Task: estimate the r2SCAN+U result for BiCuTeO$_{6}$ [No. 13].
Answer: E$_{form}$ -0.95 eV/atom